Relaxed structures from a DFT study of interstitial Mg at the threading edge (a-type) dislocation in AlN (P63mc)

They can include metastable forms and reference structures, such as a clean host or a free molecule. Learned potentials proposed many of the starting structures, and made any amorphous part.

The defect in the perfect supercell (Al336MgN336), relaxed in r2SCAN:
673
Lattice="17.088 -18.8346 0 20.1949 18.8346 0 0 0 9.9566" pbc="T T T"
Al 15.811 -16.392 1.415
N 35.717 -1.075 1.798
N 15.588 -14.456 1.915
N 18.681 -14.303 1.895
N 21.77 -14.334 1.891
N 13.985 -11.671 1.884
N 17.092 -11.66 1.887
N 10.863 -11.644 1.882
N 20.228 -11.625 1.886
N 23.317 -11.648 1.887
N 9.315 -8.96 1.883
N 12.428 -8.967 1.884
N 15.535 -8.966 1.885
N 18.644 -8.962 1.887
N 21.763 -8.95 1.885
N 24.864 -8.961 1.884
N 7.764 -6.273 1.884
N 10.872 -6.275 1.885
N 13.98 -6.275 1.885
N 17.087 -6.274 1.885
N 20.197 -6.271 1.884
N 23.308 -6.268 1.883
N 26.412 -6.275 1.881
N 29.515 -6.283 1.879
N 6.209 -3.582 1.886
N 9.317 -3.585 1.886
N 12.425 -3.586 1.885
N 15.533 -3.586 1.884
N 18.641 -3.585 1.884
N 21.75 -3.584 1.883
N 24.858 -3.583 1.881
N 27.963 -3.586 1.878
N 31.067 -3.593 1.875
N 1.53 -0.866 1.894
N 4.65 -0.891 1.892
N 7.761 -0.894 1.888
N 10.87 -0.897 1.886
N 13.979 -0.898 1.885
N 17.087 -0.897 1.883
N 20.195 -0.897 1.882
N 23.303 -0.896 1.881
N 26.411 -0.895 1.879
N 29.519 -0.896 1.875
N 32.631 -0.897 1.872
N 3.075 1.801 1.898
N 6.206 1.8 1.891
N 9.318 1.794 1.887
N 12.426 1.791 1.885
N 15.533 1.79 1.883
N 18.641 1.791 1.882
N 21.748 1.792 1.881
N 24.856 1.793 1.88
N 27.964 1.796 1.878
N 31.075 1.804 1.875
N 34.224 1.858 1.856
N 7.777 4.489 1.888
N 10.877 4.482 1.885
N 13.982 4.479 1.883
N 17.088 4.478 1.882
N 20.195 4.479 1.881
N 23.301 4.481 1.881
N 26.405 4.485 1.88
N 29.504 4.493 1.878
N 32.591 4.517 1.878
N 9.328 7.177 1.885
N 12.429 7.168 1.883
N 15.535 7.165 1.881
N 18.642 7.165 1.881
N 21.749 7.167 1.881
N 24.854 7.172 1.881
N 27.957 7.18 1.881
N 17.087 9.848 1.879
N 10.877 9.865 1.882
N 13.978 9.851 1.88
N 20.196 9.85 1.88
N 23.304 9.856 1.881
N 26.406 9.868 1.883
N 15.525 12.525 1.877
N 18.641 12.527 1.877
N 21.755 12.534 1.881
N 24.853 12.557 1.884
N 17.067 15.173 1.871
N 20.209 15.192 1.878
N 23.296 15.25 1.884
Al 34.168 -1.873 2.424
Al 32.638 0.905 2.433
Al 20.19 16.991 2.436
Al 13.877 -15.193 2.54
Al 20.227 -15.238 2.472
Al 15.542 -12.559 2.46
Al 12.409 -12.528 2.474
Al 18.681 -12.502 2.468
Al 21.768 -12.541 2.481
Al 10.867 -9.852 2.473
Al 13.983 -9.862 2.472
Al 17.09 -9.856 2.477
Al 23.312 -9.854 2.475
Al 26.413 -9.864 2.473
Al 20.211 -9.838 2.477
Al 9.316 -7.167 2.474
Al 12.426 -7.17 2.474
Al 15.534 -7.169 2.474
Al 18.643 -7.165 2.474
Al 21.756 -7.16 2.474
Al 24.86 -7.168 2.472
Al 27.963 -7.177 2.47
Al 4.656 -4.481 2.473
Al 7.762 -4.479 2.475
Al 10.87 -4.48 2.474
Al 13.979 -4.48 2.474
Al 17.087 -4.479 2.474
Al 20.196 -4.478 2.473
Al 23.305 -4.476 2.472
Al 26.411 -4.482 2.47
Al 29.514 -4.488 2.466
Al 3.09 -1.786 2.473
Al 6.204 -1.789 2.479
Al 9.315 -1.791 2.476
Al 12.424 -1.792 2.474
Al 15.533 -1.792 2.474
Al 18.641 -1.791 2.473
Al 21.749 -1.79 2.471
Al 24.858 -1.79 2.47
Al 27.965 -1.793 2.466
Al 31.072 -1.797 2.463
Al 4.647 0.903 2.477
Al 7.762 0.899 2.477
Al 10.871 0.897 2.475
Al 13.979 0.896 2.474
Al 17.087 0.896 2.473
Al 20.195 0.897 2.472
Al 23.302 0.897 2.47
Al 26.41 0.897 2.468
Al 29.518 0.895 2.463
Al 6.227 3.591 2.48
Al 9.325 3.587 2.476
Al 12.429 3.584 2.474
Al 15.535 3.584 2.473
Al 18.641 3.584 2.472
Al 21.748 3.585 2.471
Al 24.853 3.586 2.47
Al 27.955 3.588 2.469
Al 31.045 3.595 2.467
Al 7.777 6.282 2.476
Al 10.877 6.275 2.474
Al 13.982 6.272 2.472
Al 17.088 6.271 2.471
Al 20.195 6.272 2.471
Al 23.301 6.274 2.471
Al 26.406 6.278 2.47
Al 29.507 6.286 2.471
Al 12.426 8.961 2.472
Al 15.533 8.958 2.47
Al 18.642 8.958 2.47
Al 21.75 8.96 2.47
Al 24.856 8.965 2.471
Al 27.958 8.974 2.472
Al 13.974 11.642 2.469
Al 17.085 11.641 2.467
Al 20.198 11.643 2.469
Al 23.306 11.649 2.472
Al 26.406 11.663 2.473
Al 15.517 14.314 2.466
Al 18.642 14.319 2.463
Al 21.758 14.325 2.472
N 17.047 -16.938 2.636
Al 1.542 0.907 2.572
Al 17.269 -15.085 2.779
Mg 35.632 0.569 2.847
N 34.166 -1.829 4.337
N 32.619 0.901 4.337
N 13.965 -15.224 4.397
N 20.218 -15.234 4.372
N 12.421 -12.538 4.371
N 15.529 -12.528 4.355
N 18.671 -12.502 4.365
N 21.761 -12.542 4.381
N 10.87 -9.854 4.372
N 13.979 -9.851 4.371
N 17.091 -9.851 4.376
N 23.309 -9.855 4.375
N 26.411 -9.864 4.373
N 20.208 -9.835 4.375
N 9.318 -7.168 4.373
N 12.425 -7.167 4.373
N 15.534 -7.167 4.374
N 18.643 -7.163 4.374
N 21.754 -7.159 4.373
N 24.858 -7.169 4.372
N 27.961 -7.177 4.37
N 4.663 -4.489 4.373
N 7.765 -4.481 4.375
N 10.871 -4.48 4.374
N 13.979 -4.48 4.374
N 17.087 -4.478 4.373
N 20.196 -4.477 4.372
N 23.304 -4.476 4.371
N 26.409 -4.482 4.369
N 29.512 -4.489 4.366
N 3.111 -1.808 4.373
N 6.211 -1.791 4.378
N 9.318 -1.791 4.375
N 12.425 -1.792 4.374
N 15.533 -1.792 4.373
N 18.641 -1.791 4.372
N 21.749 -1.79 4.371
N 24.856 -1.79 4.369
N 27.962 -1.794 4.366
N 31.068 -1.799 4.362
N 4.675 0.902 4.377
N 7.772 0.898 4.377
N 10.875 0.897 4.375
N 13.981 0.896 4.373
N 17.087 0.896 4.372
N 20.195 0.897 4.371
N 23.302 0.897 4.37
N 26.407 0.897 4.367
N 29.511 0.896 4.362
N 6.228 3.591 4.379
N 9.327 3.587 4.376
N 12.429 3.585 4.373
N 15.535 3.584 4.372
N 18.642 3.584 4.371
N 21.748 3.585 4.37
N 24.854 3.586 4.369
N 27.958 3.588 4.368
N 31.061 3.593 4.365
N 7.775 6.282 4.376
N 10.876 6.275 4.373
N 13.981 6.272 4.372
N 17.088 6.271 4.371
N 20.196 6.272 4.37
N 23.303 6.274 4.37
N 26.408 6.277 4.37
N 29.512 6.283 4.371
N 12.426 8.962 4.371
N 15.533 8.959 4.37
N 18.642 8.959 4.369
N 21.751 8.961 4.37
N 24.858 8.964 4.371
N 27.961 8.972 4.372
N 13.974 11.645 4.368
N 17.085 11.645 4.367
N 20.197 11.646 4.369
N 23.307 11.649 4.371
N 26.409 11.659 4.372
N 15.519 14.326 4.363
N 18.64 14.329 4.364
N 21.759 14.33 4.371
N 20.201 17.017 4.35
N 1.622 0.863 4.475
N 17.131 -15.097 4.611
Al 17.1 -17.026 4.85
N 35.674 0.829 4.806
Al 32.63 -0.905 4.938
Al 31.06 1.792 4.948
Al 17.076 15.213 4.948
Al 15.498 -14.286 5.006
Al 18.746 -14.259 5.024
Al 21.774 -14.338 4.971
Al 10.863 -11.644 4.963
Al 13.974 -11.637 4.962
Al 17.098 -11.643 4.963
Al 20.223 -11.62 4.971
Al 23.317 -11.648 4.967
Al 9.315 -8.96 4.962
Al 12.423 -8.957 4.962
Al 15.535 -8.958 4.964
Al 18.647 -8.954 4.965
Al 24.863 -8.961 4.963
Al 21.763 -8.948 4.965
Al 7.763 -6.273 4.963
Al 10.87 -6.271 4.963
Al 13.979 -6.271 4.963
Al 17.088 -6.27 4.963
Al 20.198 -6.268 4.963
Al 23.309 -6.267 4.962
Al 26.412 -6.275 4.96
Al 29.515 -6.283 4.957
Al 6.21 -3.585 4.965
Al 9.317 -3.584 4.964
Al 12.425 -3.584 4.963
Al 15.533 -3.583 4.963
Al 18.641 -3.583 4.962
Al 21.75 -3.582 4.961
Al 24.858 -3.583 4.959
Al 27.963 -3.588 4.957
Al 31.067 -3.595 4.953
Al 35.724 -1.03 5.04
Al 1.559 -0.927 4.981
Al 4.654 -0.894 4.966
Al 7.764 -0.895 4.966
Al 10.871 -0.896 4.964
Al 13.979 -0.896 4.963
Al 17.087 -0.896 4.962
Al 20.195 -0.895 4.961
Al 23.303 -0.895 4.959
Al 26.41 -0.896 4.957
Al 29.517 -0.899 4.953
Al 3.14 1.803 4.993
Al 6.223 1.796 4.97
Al 9.323 1.794 4.966
Al 12.428 1.792 4.964
Al 15.534 1.792 4.962
Al 18.641 1.792 4.961
Al 21.748 1.793 4.96
Al 24.854 1.793 4.958
Al 27.959 1.793 4.956
Al 34.115 1.814 5.023
Al 7.779 4.489 4.967
Al 10.879 4.483 4.964
Al 13.982 4.48 4.962
Al 17.088 4.479 4.961
Al 20.195 4.48 4.96
Al 23.3 4.482 4.96
Al 26.405 4.485 4.959
Al 29.504 4.489 4.96
Al 32.589 4.511 4.977
Al 9.328 7.177 4.964
Al 12.43 7.17 4.962
Al 15.535 7.167 4.96
Al 18.642 7.167 4.96
Al 21.748 7.169 4.96
Al 24.854 7.173 4.96
Al 27.957 7.179 4.961
Al 10.877 9.865 4.961
Al 13.98 9.855 4.96
Al 17.087 9.853 4.958
Al 20.195 9.855 4.959
Al 23.303 9.858 4.961
Al 26.406 9.867 4.961
Al 15.529 12.536 4.957
Al 18.641 12.538 4.957
Al 21.751 12.541 4.961
Al 24.855 12.554 4.962
Al 20.201 15.219 4.952
Al 23.305 15.239 4.964
N 32.623 -0.903 6.842
N 31.046 1.796 6.849
N 17.071 15.203 6.846
N 17.105 -17.007 6.902
N 15.485 -14.298 6.865
N 18.747 -14.273 6.863
N 21.777 -14.335 6.87
N 10.863 -11.643 6.861
N 13.975 -11.639 6.863
N 17.095 -11.649 6.867
N 20.219 -11.624 6.869
N 23.317 -11.646 6.865
N 9.315 -8.96 6.862
N 12.424 -8.958 6.862
N 15.535 -8.96 6.864
N 18.646 -8.956 6.865
N 24.864 -8.961 6.862
N 21.762 -8.95 6.864
N 7.764 -6.273 6.863
N 10.871 -6.272 6.863
N 13.98 -6.273 6.863
N 17.088 -6.271 6.863
N 20.198 -6.27 6.863
N 23.308 -6.268 6.861
N 26.412 -6.275 6.859
N 29.515 -6.283 6.857
N 6.21 -3.584 6.865
N 9.317 -3.584 6.864
N 12.425 -3.585 6.863
N 15.533 -3.585 6.863
N 18.641 -3.584 6.862
N 21.75 -3.583 6.861
N 24.858 -3.583 6.859
N 27.962 -3.588 6.856
N 31.065 -3.596 6.853
N 35.726 -1.057 6.869
N 1.548 -0.923 6.872
N 4.653 -0.891 6.87
N 7.763 -0.895 6.867
N 10.871 -0.897 6.864
N 13.979 -0.897 6.863
N 17.087 -0.897 6.862
N 20.195 -0.896 6.861
N 23.302 -0.896 6.859
N 26.409 -0.896 6.857
N 29.513 -0.898 6.853
N 3.135 1.819 6.883
N 6.22 1.798 6.872
N 9.322 1.794 6.866
N 12.427 1.792 6.863
N 15.534 1.791 6.862
N 18.641 1.791 6.861
N 21.747 1.792 6.86
N 24.853 1.794 6.858
N 27.954 1.795 6.855
N 34.08 1.844 6.88
N 7.78 4.489 6.866
N 10.879 4.483 6.863
N 13.982 4.479 6.862
N 17.088 4.478 6.86
N 20.194 4.479 6.86
N 23.3 4.482 6.859
N 26.404 4.485 6.858
N 29.504 4.491 6.858
N 32.586 4.516 6.859
N 9.328 7.178 6.863
N 12.43 7.169 6.861
N 15.535 7.166 6.86
N 18.642 7.166 6.859
N 21.748 7.168 6.859
N 24.854 7.172 6.86
N 27.957 7.18 6.86
N 10.877 9.865 6.86
N 13.979 9.853 6.858
N 17.087 9.851 6.857
N 20.196 9.852 6.858
N 23.303 9.857 6.86
N 26.407 9.867 6.861
N 15.528 12.531 6.854
N 18.64 12.533 6.855
N 21.753 12.536 6.859
N 24.855 12.554 6.862
N 20.205 15.205 6.851
N 23.303 15.242 6.866
Al 35.675 0.821 7.148
Al 17.133 -15.15 7.266
Al 13.945 -15.214 7.436
Al 27.963 -7.177 7.449
Al 26.41 -4.482 7.448
Al 29.513 -4.49 7.445
Al 21.749 -1.79 7.45
Al 24.856 -1.791 7.448
Al 27.961 -1.795 7.445
Al 31.067 -1.802 7.438
Al 1.575 0.889 7.397
Al 20.194 0.897 7.45
Al 23.3 0.897 7.449
Al 26.404 0.897 7.447
Al 29.503 0.895 7.444
Al 18.641 3.584 7.45
Al 21.747 3.585 7.449
Al 24.852 3.586 7.448
Al 27.954 3.588 7.447
Al 31.053 3.59 7.447
Al 17.088 6.272 7.449
Al 20.195 6.273 7.449
Al 23.301 6.275 7.449
Al 26.406 6.278 7.449
Al 29.509 6.285 7.449
Al 12.427 8.962 7.45
Al 15.534 8.959 7.448
Al 18.642 8.959 7.448
Al 21.749 8.961 7.449
Al 24.856 8.966 7.45
Al 13.975 11.645 7.447
Al 17.085 11.644 7.446
Al 20.196 11.646 7.447
Al 15.522 14.322 7.442
Al 18.639 14.329 7.44
Al 21.755 14.328 7.449
Al 20.231 -15.229 7.481
Al 12.416 -12.533 7.453
Al 15.53 -12.523 7.466
Al 18.671 -12.512 7.478
Al 21.765 -12.541 7.456
Al 10.868 -9.852 7.452
Al 17.092 -9.85 7.453
Al 23.311 -9.854 7.454
Al 26.413 -9.864 7.452
Al 13.977 -9.848 7.454
Al 20.21 -9.838 7.457
Al 9.316 -7.167 7.452
Al 12.424 -7.165 7.453
Al 15.534 -7.165 7.453
Al 18.644 -7.163 7.453
Al 21.756 -7.159 7.453
Al 24.86 -7.169 7.451
Al 4.659 -4.486 7.455
Al 7.763 -4.479 7.453
Al 10.87 -4.479 7.453
Al 13.979 -4.479 7.452
Al 17.087 -4.478 7.452
Al 20.196 -4.477 7.451
Al 23.305 -4.476 7.45
Al 3.103 -1.799 7.466
Al 6.207 -1.79 7.456
Al 9.316 -1.791 7.454
Al 12.425 -1.792 7.453
Al 15.533 -1.791 7.452
Al 18.641 -1.791 7.451
Al 34.153 -1.847 7.462
Al 4.666 0.902 7.471
Al 7.768 0.898 7.458
Al 10.873 0.897 7.454
Al 13.98 0.896 7.452
Al 17.087 0.896 7.451
Al 32.587 0.886 7.452
Al 6.23 3.592 7.459
Al 9.327 3.587 7.455
Al 12.43 3.585 7.453
Al 15.535 3.584 7.451
Al 7.777 6.282 7.455
Al 10.878 6.276 7.452
Al 13.982 6.272 7.451
Al 27.959 8.973 7.451
Al 23.305 11.65 7.45
Al 26.407 11.661 7.452
Al 20.207 16.989 7.471
N 35.611 0.732 9.042
N 17.171 -15.08 9.118
Al 16.928 -16.979 9.339
N 13.956 -15.217 9.316
N 27.96 -7.178 9.348
N 23.304 -4.476 9.349
N 26.408 -4.483 9.347
N 29.51 -4.492 9.345
N 34.131 -1.856 9.342
N 21.748 -1.79 9.349
N 24.855 -1.791 9.348
N 27.959 -1.795 9.345
N 31.058 -1.804 9.339
N 1.507 0.921 9.315
N 20.194 0.897 9.349
N 23.301 0.897 9.348
N 26.406 0.898 9.347
N 29.507 0.897 9.345
N 32.59 0.883 9.349
N 18.641 3.584 9.349
N 21.748 3.585 9.348
N 24.854 3.586 9.348
N 27.957 3.589 9.346
N 31.06 3.592 9.347
N 17.088 6.271 9.349
N 20.196 6.272 9.348
N 23.303 6.274 9.348
N 26.408 6.278 9.348
N 29.511 6.284 9.349
N 12.425 8.96 9.349
N 15.533 8.958 9.348
N 18.642 8.958 9.348
N 21.751 8.961 9.348
N 24.857 8.965 9.349
N 13.972 11.643 9.345
N 17.084 11.642 9.345
N 20.198 11.645 9.347
N 23.307 11.65 9.349
N 15.516 14.318 9.34
N 18.64 14.326 9.341
N 21.755 14.331 9.347
N 20.213 -15.231 9.377
N 12.42 -12.541 9.352
N 15.535 -12.539 9.37
N 18.669 -12.507 9.373
N 21.763 -12.543 9.356
N 10.87 -9.855 9.351
N 13.98 -9.857 9.355
N 17.091 -9.851 9.354
N 23.309 -9.855 9.354
N 26.411 -9.865 9.351
N 20.208 -9.838 9.354
N 9.317 -7.168 9.351
N 12.425 -7.168 9.353
N 15.534 -7.168 9.353
N 18.643 -7.164 9.353
N 21.754 -7.159 9.351
N 24.858 -7.169 9.35
N 4.656 -4.481 9.354
N 7.762 -4.479 9.353
N 10.87 -4.479 9.353
N 13.979 -4.48 9.352
N 17.087 -4.479 9.352
N 20.195 -4.477 9.351
N 3.09 -1.781 9.366
N 6.203 -1.787 9.356
N 9.315 -1.79 9.354
N 12.424 -1.792 9.353
N 15.532 -1.792 9.352
N 18.641 -1.791 9.351
N 4.639 0.907 9.37
N 7.76 0.9 9.358
N 10.871 0.897 9.354
N 13.979 0.896 9.352
N 17.087 0.896 9.351
N 6.223 3.592 9.358
N 9.324 3.587 9.354
N 12.429 3.584 9.352
N 15.535 3.583 9.35
N 7.775 6.281 9.354
N 10.876 6.275 9.352
N 13.981 6.272 9.35
N 27.96 8.973 9.35
N 26.407 11.662 9.351
N 20.208 17.003 9.352
Al 15.584 -14.374 9.817
Al 34.204 1.759 9.764
Al 18.655 -14.32 9.914
Al 21.766 -14.338 9.95
Al 13.976 -11.652 9.94
Al 10.865 -11.647 9.938
Al 17.099 -11.644 9.942
Al 20.223 -11.628 9.946
Al 23.316 -11.649 9.944
Al 9.315 -8.96 9.94
Al 12.424 -8.96 9.941
Al 15.535 -8.96 9.941
Al 18.647 -8.956 9.942
Al 24.863 -8.962 9.941
Al 21.762 -8.95 9.943
Al 7.762 -6.272 9.941
Al 10.87 -6.272 9.942
Al 13.979 -6.272 9.942
Al 17.088 -6.271 9.942
Al 20.198 -6.269 9.941
Al 23.308 -6.268 9.94
Al 26.412 -6.276 9.938
Al 29.515 -6.285 9.936
Al 6.206 -3.582 9.943
Al 9.315 -3.583 9.943
Al 12.424 -3.584 9.942
Al 15.533 -3.584 9.941
Al 18.641 -3.583 9.941
Al 21.75 -3.582 9.939
Al 24.858 -3.583 9.938
Al 27.962 -3.588 9.935
Al 31.066 -3.599 9.93
Al 1.519 -0.866 9.942
Al 4.645 -0.89 9.949
Al 7.759 -0.894 9.945
Al 10.869 -0.896 9.943
Al 13.978 -0.896 9.941
Al 17.087 -0.896 9.94
Al 20.195 -0.895 9.939
Al 23.302 -0.895 9.938
Al 26.409 -0.896 9.936
Al 29.514 -0.9 9.931
Al 32.617 -0.918 9.927
Al 35.708 -0.941 9.875
Al 3.057 1.801 9.947
Al 6.202 1.798 9.948
Al 9.316 1.794 9.944
Al 12.425 1.792 9.942
Al 15.533 1.792 9.941
Al 18.641 1.792 9.939
Al 21.748 1.793 9.938
Al 24.853 1.794 9.937
Al 27.957 1.794 9.935
Al 31.059 1.796 9.932
Al 7.775 4.487 9.945
Al 10.877 4.482 9.942
Al 13.982 4.48 9.941
Al 17.088 4.479 9.939
Al 20.194 4.48 9.939
Al 23.3 4.482 9.938
Al 26.404 4.485 9.937
Al 29.506 4.49 9.934
Al 32.612 4.496 9.926
Al 9.327 7.177 9.942
Al 12.429 7.169 9.94
Al 15.535 7.167 9.939
Al 18.642 7.167 9.938
Al 21.748 7.169 9.938
Al 24.854 7.173 9.938
Al 27.957 7.18 9.938
Al 10.877 9.864 9.939
Al 13.979 9.853 9.938
Al 17.087 9.852 9.937
Al 20.196 9.854 9.937
Al 23.303 9.859 9.939
Al 26.405 9.869 9.939
Al 15.527 12.532 9.934
Al 18.641 12.537 9.934
Al 21.751 12.543 9.938
Al 24.852 12.559 9.94
Al 17.075 15.202 9.932
Al 20.197 15.22 9.939
Al 23.291 15.252 9.941
